DFT results

| crystal | symmetry | case | method | remark | result | experimental value |
|---|---|---|---|---|---|---|
| KLi2PS4 | I-42m | - | DFT-LDA | - | single-crystal elastic constant C13 22.17 GPa; single-crystal elastic constant C33 44.69 GPa; single-crystal elastic constant C44 15.96 GPa; Poisson's ratio (Voigt–Reuss–Hill average) 0.285; vL (polycrystal) 5.199 km/s; transverse elastic wave velocity in the polycrystal 2.851 km/s | - |
| ZrHfN2 | P4/mmm | - | r²SCAN | - | single-crystal elastic constant C13 111.5 GPa; single-crystal elastic constant C33 591.0 GPa; single-crystal elastic constant C44 124.9 GPa; Poisson's ratio (Voigt–Reuss–Hill average) 0.250; vL (polycrystal) 6.855 km/s; transverse elastic wave velocity in the polycrystal 3.957 km/s | - |
| YGaO3 | P3m1 | - | RPBE | doubtful: it relaxed to a cell whose proportions differ from the given one's by over 8% | single-crystal elastic constant C13 8.19 GPa; single-crystal elastic constant C33 6.17 GPa; single-crystal elastic constant C44 10.94 GPa; Poisson's ratio (Voigt–Reuss–Hill average) 0.215; vL (polycrystal) 3.905 km/s; transverse elastic wave velocity in the polycrystal 2.354 km/s | - |
| Na | I4/mmm | - | r2SCAN+SOC | - | single-crystal elastic constant C13 7.06 GPa; single-crystal elastic constant C33 9.00 GPa; single-crystal elastic constant C44 6.16 GPa; Poisson's ratio (Voigt–Reuss–Hill average) 0.338 | Na (bcc, Im-3m): Poisson's ratio 0.342 |
| TaMoC2 | P4/mmm | fixed TaNbC2 cell | GGA-PBEsol | - | single-crystal elastic constant C13 120.3 GPa; single-crystal elastic constant C33 655.9 GPa; single-crystal elastic constant C44 157.6 GPa; Poisson's ratio (Voigt–Reuss–Hill average) 0.235; vL (polycrystal) 6.974 km/s; transverse elastic wave velocity in the polycrystal 4.105 km/s | - |
| δ-WN | P-6m2 | - | DFT-LDA | - | single-crystal elastic constant C13 299.5 GPa; single-crystal elastic constant C33 785.1 GPa; single-crystal elastic constant C44 135.7 GPa; Poisson's ratio (Voigt–Reuss–Hill average) 0.305; vL (polycrystal) 6.411 km/s; transverse elastic wave velocity in the polycrystal 3.393 km/s | - |
| RuAl2 | P4/mmm | - | revPBE | - | single-crystal elastic constant C13 79.20 GPa; single-crystal elastic constant C33 312.2 GPa; single-crystal elastic constant C44 69.54 GPa | - |
| Ga6PAs5 | P3m1 | - | GGA-PBEsol | - | single-crystal elastic constant C13 33.81 GPa; single-crystal elastic constant C33 148.9 GPa; single-crystal elastic constant C44 39.83 GPa; Poisson's ratio (Voigt–Reuss–Hill average) 0.242; hardness (Vickers, empirical estimate) 6.781 GPa; vL (polycrystal) 5.073 km/s | - |
| Al2SeS | P-6m2 | - | DFT-LDA | - | single-crystal elastic constant C13 12.00 GPa; single-crystal elastic constant C33 39.15 GPa; single-crystal elastic constant C44 9.74 GPa; Poisson's ratio (Voigt–Reuss–Hill average) 0.252 | - |
| Pb3ZrTi2O9 | P4mm | - | GGA-PBE | - | single-crystal elastic constant C13 51.28 GPa; single-crystal elastic constant C33 37.61 GPa; single-crystal elastic constant C44 27.22 GPa | - |
| Pb2AlTaO6 | P4/mmm | - | GGA-PBE | - | single-crystal elastic constant C13 111.7 GPa; single-crystal elastic constant C33 265.8 GPa; single-crystal elastic constant C44 105.1 GPa; Poisson's ratio (Voigt–Reuss–Hill average) 0.256; vL (polycrystal) 5.720 km/s; transverse elastic wave velocity in the polycrystal 3.277 km/s | - |
| chalcopyrite MgSiAs2 | I-42d | - | GGA-PBEsol | - | single-crystal elastic constant C13 52.94 GPa; single-crystal elastic constant C33 67.60 GPa; single-crystal elastic constant C44 41.13 GPa; Poisson's ratio (Voigt–Reuss–Hill average) 0.310; vL (polycrystal) 5.223 km/s; transverse elastic wave velocity in the polycrystal 2.739 km/s | - |
| Pb5STe4 | I4/mmm | - | GGA-PBE | - | single-crystal elastic constant C13 7.38 GPa; single-crystal elastic constant C33 103.0 GPa; single-crystal elastic constant C44 13.07 GPa; Poisson's ratio (Voigt–Reuss–Hill average) 0.252; vL (polycrystal) 3.019 km/s; transverse elastic wave velocity in the polycrystal 1.739 km/s | - |
| Ga3ScO6 | R3 | - | r²SCAN | - | single-crystal elastic constant C13 130.7 GPa; single-crystal elastic constant C33 326.2 GPa; single-crystal elastic constant C44 83.90 GPa; Poisson's ratio (Voigt–Reuss–Hill average) 0.313; vL (polycrystal) 7.689 km/s; transverse elastic wave velocity in the polycrystal 4.008 km/s | - |
| In2SeS | P-6m2 | - | PBE+D3(BJ) | - | single-crystal elastic constant C13 12.48 GPa; single-crystal elastic constant C33 36.40 GPa; single-crystal elastic constant C44 10.76 GPa | - |
| TiSSe | P3m1 | - | PBE+D3(BJ) | - | single-crystal elastic constant C13 15.77 GPa; single-crystal elastic constant C33 54.81 GPa; single-crystal elastic constant C44 20.94 GPa | - |
| LaScAl2O6 | P4/mmm | - | DFT-LDA | - | single-crystal elastic constant C13 129.7 GPa; single-crystal elastic constant C33 404.9 GPa; single-crystal elastic constant C44 130.2 GPa | - |
| Al3PAs2 | P3m1 | - | GGA-PBE | - | single-crystal elastic constant C13 35.88 GPa; single-crystal elastic constant C33 144.8 GPa; single-crystal elastic constant C44 37.20 GPa; Poisson's ratio (Voigt–Reuss–Hill average) 0.255; hardness (Vickers, empirical estimate) 6.364 GPa; vL (polycrystal) 6.329 km/s | - |
| PdRu | P4/mmm | on the lattice of NiRu | GGA-PBEsol | - | single-crystal elastic constant C13 464.7 GPa; single-crystal elastic constant C33 732.0 GPa; single-crystal elastic constant C44 319.7 GPa; Poisson's ratio (Voigt–Reuss–Hill average) 0.322; vL (polycrystal) 7.675 km/s; transverse elastic wave velocity in the polycrystal 3.932 km/s | - |
| ScSbSe2Te | R3m | - | PBE+D3(BJ) | - | single-crystal elastic constant C13 19.15 GPa; single-crystal elastic constant C33 52.73 GPa; single-crystal elastic constant C44 19.95 GPa; Poisson's ratio (Voigt–Reuss–Hill average) 0.252 | - |
| Al2PAs | R3m | - | GGA-PBE | - | single-crystal elastic constant C13 37.32 GPa; single-crystal elastic constant C33 149.4 GPa; single-crystal elastic constant C44 38.27 GPa; Poisson's ratio (Voigt–Reuss–Hill average) 0.257; hardness (Vickers, empirical estimate) 6.543 GPa; vL (polycrystal) 6.648 km/s | - |
| SnSi13 | R3 | - | GFN1-xTB (tight binding) | - | single-crystal elastic constant C13 48.43 GPa; single-crystal elastic constant C33 159.1 GPa; single-crystal elastic constant C44 39.72 GPa; Poisson's ratio (Voigt–Reuss–Hill average) 0.278; hardness (Vickers, empirical estimate) 6.698 GPa; vL (polycrystal) 7.517 km/s | - |
| CoFe | P-6m2 | - | r²SCAN | - | single-crystal elastic constant C13 170.4 GPa; single-crystal elastic constant C33 595.0 GPa; single-crystal elastic constant C44 116.5 GPa; Poisson's ratio (Voigt–Reuss–Hill average) 0.284; vL (polycrystal) 7.337 km/s; transverse elastic wave velocity in the polycrystal 4.026 km/s | - |
| K2Pb2PSb | P3m1 | - | rev-vdW-DF2 | - | single-crystal elastic constant C13 14.30 GPa; single-crystal elastic constant C33 25.87 GPa; single-crystal elastic constant C44 13.82 GPa; Poisson's ratio (Voigt–Reuss–Hill average) 0.255; vL (polycrystal) 2.733 km/s; transverse elastic wave velocity in the polycrystal 1.568 km/s | - |